First-principles data

At the r2SCAN level, Pt7GaGe2 (space group I4/mmm) shows an interband ε2 (3 eV) of 14 and an interband ε2 (5 eV) of 7.4.
According to r2SCAN, Ti3Ni12Sn (space group P4/mmm) has a width of hyperbolic range of 0.00 eV and a mean interband ε2 from 800 to 2500 nm of 45.
At the HSE06 level, Ba6SbAs2P (space group P21/c) shows a calculated least direct gap of 1.36 eV, a calculated band gap with spin-orbit coupling of 1.31 eV and a calculated least direct gap with spin-orbit coupling of 1.33 eV.
According to r2SCAN, CsN3S2O4 (space group P21/c) has an electron mass (along b) of 20 m_e and an electron mass (at 14° from c) of 30 m_e.
At the r2SCAN+rVV10 shifted to the HSE06 gap level, CdGa2Cl8 (space group C2/m) shows a refractive index at long wavelengths of 1.75, an electronic permittivity of 3.06, a refractive index at 589 nm of 1.78, a birefringence at long wavelengths of 0.059, a birefringence at 589 nm of 0.063 and a Abbe number of 40.
At the r2SCAN level, Ca2Ag3Ge2 (space group C2/m) shows a unscreened plasma energy of free electrons of 3.48 eV, a least unscreened plasma energy over polarisations of 2.35 eV, a lowest plasmon of 11.98 eV, a plasmonic quality −ε1/ε2 at 633 nm of 0.13, a sunlight absorbed by an opaque piece of 44 % and a daylight through a 10 nm film of 29 %.
At the r2SCAN level, Lu2Fe3Si5 (space group P4/mnc) shows a net magnetic moment of 0.0 μB/atom.
At the r2SCAN level, LiSeF5 (space group Cc) shows a field gradient Vzz (Li) of 0.04 ×10²¹ V/m², a field gradient's asymmetry (Li) of 0.85, a quadrupole coupling size (Li) of 0.039 MHz, a highest NQR line (Li) of 0.022 MHz, a field gradient Vzz (Se) of -24.7 ×10²¹ V/m² and a field gradient's asymmetry (Se) of 0.08.
At the r2SCAN level, Zr2Sb (space group Pnma) shows a mean Bader charge (Zr) of 0.90 e and a mean Bader charge (Sb) of -1.81 e.
At the r2SCAN level, AgCdInF6 (space group P42nm) shows a hole mass (in the ab plane) of 3.3 m_e.
According to r2SCAN, Y2CoAgC (space group P4/mmm) has an electrons per atom (filled shells, Y 4d) of 2.1, a band centre from the Fermi level (filled shells, Y 4d) of -2.38 eV, an electrons per atom (filled shells, Co 3d) of 7.7, a band centre from the Fermi level (filled shells, Co 3d) of -2.34 eV, an electrons per atom (filled shells, Ag 4d) of 9.7 and a band centre from the Fermi level (filled shells, Ag 4d) of -5.34 eV.
According to r2SCAN, YZn9Al2 (space group I41/amd) has a unscreened plasma energy of free electrons of 3.73 eV, a least unscreened plasma energy over polarisations of 3.24 eV, a lowest plasmon of 13.35 eV, a plasmonic quality −ε1/ε2 at 633 nm of 0.37, a sunlight absorbed by an opaque piece of 28 % and a daylight through a 10 nm film of 10 %.
At the r2SCAN level, AuZn (space group P2/m) shows a states at the Fermi level per eV per atom of its element (Au 5d) of 0.052 and a states at the Fermi level per eV per atom of its element (Zn 3d) of 0.004.
According to r2SCAN, Tl2GeI2Cl2 (space group I4/mmm) has a r2SCAN gap without the coupling of 1.53 eV.
According to r2SCAN, BaN2 (space group I4/mmm) has an interband onset of 0.68 eV, a plasmonic quality −ε1/ε2 at 633 nm of 0.82, a sunlight absorbed by an opaque piece of 51 %, a daylight through a 10 nm film of 63 %, a width of hyperbolic range of 0.29 eV and a mean interband ε2 from 800 to 2500 nm of 15.
According to r2SCAN+U+rVV10, Cs3Ti2Br9 (space group Cmc21) has an effective density of valence states at 300 K of 4.3e+20 per cm³, a distance to the next valence band of its spin of 0.00 eV and a distance to the valence top of the other spin of 1.08 eV.
At the r2SCAN level, NiRh2Pt6 (space group C2/m) shows a mean Bader basin volume (Ni) of 10.3 Å³, a mean Bader basin volume (Rh) of 13.8 Å³ and a mean Bader basin volume (Pt) of 15.7 Å³.
At the r2SCAN level, Ba2ThRuO6 (space group C2/m) shows a Neel temperature of 85 K, a mean field temperature of 109 K, a Curie Weiss temperature of -87 K, a magnon bandwidth of 31 meV, a fastest magnon speed of 17 km/s and a slowest magnon speed of 13 km/s.
At the r2SCAN level, LaTaNbGe2 (space group I-4m2) shows an elastic constant (C11) of 160 GPa, an elastic constant (C12) of 137 GPa, an elastic constant (C13) of 72.5 GPa, an elastic constant (C33) of 212 GPa, an elastic constant (C44) of 94.0 GPa and an elastic constant (C66) of 98.1 GPa.
According to r2SCAN+rVV10, Pb3As2Te6 (space group R-3m) has a calculated least direct gap with spin-orbit coupling of 0.07 eV.
At the r2SCAN+rVV10 level, Sr3SnS4 (space group Pmm2) shows a bulk modulus of 52 GPa.
At the r2SCAN level, Sr3Ga2Al4 (space group C2/m) shows a shear modulus of 33.0 GPa, a Young's modulus of 79.8 GPa, a Poisson ratio of 0.21, a density of 3.67 g/cm³, a hydrostatic bulk modulus of 44.2 GPa and a universal anisotropy index of 0.66.
According to HSE06, Hg2SnSe4 (space group I-42m) has a calculated least direct gap of 1.08 eV, a calculated band gap with spin-orbit coupling of 0.95 eV and a calculated least direct gap with spin-orbit coupling of 0.95 eV.
According to r2SCAN, TlH3As4O12 (space group P1) has a shear modulus of 16.8 GPa, a Young's modulus of 42.7 GPa, a Poisson ratio of 0.27, a density of 4.61 g/cm³, a hydrostatic bulk modulus of 25.1 GPa and a universal anisotropy index of 3.5.
According to r2SCAN+rVV10, aluminum antimonide (AlSb) (space group P42/mnm) has an electron density of states mass of 0.39 m_e, an effective density of conduction states at 300 K of 6e+18 per cm³, a distance to the next conduction band of 0.00 eV, a hole mass of 0.46 m_e, a hole density of states mass of 1.1 m_e and an effective density of valence states at 300 K of 3.1e+19 per cm³. Measurements on AlSb (F-43m) find a hole mass of 0.4 m_e (mean value).
According to r2SCAN, Zr2Ni4AlSb (space group P-3m1) has an elastic constant (C11) of 277 GPa, an elastic constant (C12) of 123 GPa, an elastic constant (C13) of 103 GPa, an elastic constant (C33) of 232 GPa, an elastic constant (C44) of 76.2 GPa and an elastic constant (C14) of -11.4 GPa.
At the r2SCAN level, HfIrGe (space group Pnma) shows an electrons per atom (filled shells, Hf 5d) of 3.1, a band centre from the Fermi level (filled shells, Hf 5d) of -3.00 eV, an electrons per atom (filled shells, Ir 5d) of 8.0, a band centre from the Fermi level (filled shells, Ir 5d) of -3.50 eV, an electrons per atom (filled shells, Ge 4s) of 1.3 and a band centre from the Fermi level (filled shells, Ge 4s) of -10.20 eV.
According to r2SCAN shifted to the HSE06 gap, Ag2VO2(AsO4) (space group P-1) has a refractive index at 589 nm (at 30° from a) of 2.14, a refractive index at 589 nm (at 32° from b) of 2.23 and a refractive index at 589 nm (nearly perpendicular to the ab plane) of 2.37.
At the r2SCAN+rVV10 level, CsNBr (space group P-3m1) shows a formation energy of -1.3 eV/atom.
According to r2SCAN+U, Mn3Fe3Te2O16 (space group P1) has a volume of 12 Å³/atom.
According to r2SCAN+rVV10, C10H16Ga2 (space group P21/c) has a nearest neighbours (C–H) of 1.09 Å, a nearest neighbours (C–C) of 1.40 Å and a nearest neighbours (Ga–C) of 1.95 Å.
According to r2SCAN+rVV10, CdRuCl6 (space group C2/m) has a hole mass (at 17° from c) of 5.2 m_e, a hole mass (at 17° from the normal to the bc plane) of 11 m_e and a hole mass (along b) of 23 m_e.